| crystal | system | method | remark | result |
|---|---|---|---|---|
| bare NiSi(010), in the setting Pnma, whose b is the shortest axis | Cl atom (bonded to Sn) of intact adsorbed SnCl4, coverage 0.89 per nm² | r²SCAN+rVV10 | the thin slab distorts; the surface is metastable, as it has a lower form; partly dissociated, with a bond stretched by over 18%; at best metastable, as a reacted form is lower | length of the Cl–Sn bond 2.35 angstrom; height above the topmost non-hydrogen atom of the adsorbate-free surface 4.6 angstrom |
| pristine NiAl (110) facet | Cl atom (in ClSn; bonded to Sn, and to Al of the surface) of reacted SnCl4 (split into Cl3Sn (on Al and Ni) and Cl (on Al and Ni)), coverage 1.08 per nm² | r²SCAN+rVV10 | other products may be lower | length of the Cl–Sn bond 2.68 angstrom; Cl–Al bond length to the surface 2.33 angstrom; height above the topmost non-hydrogen atom of the adsorbate-free surface 2.4 angstrom |